Q: What does HSE06-D3(BJ) give for the band of the O-H stretch of weakly hydrogen-bonded OH bonded to Si (one mode per cell) on amorphous SiO$_2$ surface model (OH coverage = 4.1 nm⁻²) (cell area 1.5 nm²) (remark: such values missed their lab check in r2SCAN+rVV10; one small patch, and a learned potential made the glass)?
A: The harmonic wavenumber is 3822 cm-1.

Task: estimate the rev-vdW-DF2 result for the band of the C-H stretch of CH2 bonded to C and N (the lower in wavenumber of 2 such; one mode per cell) at the reacting site after the step Si-H* + Hf(NEtMe)4 → Si-NEtMe* + HfH(NEtMe)3 on Si(100)-(2×1), with one H on each dimer atom (1.2 nm² cell) (remark: the product may have lower forms).
Answer: harmonic wavenumber 2829 cm-1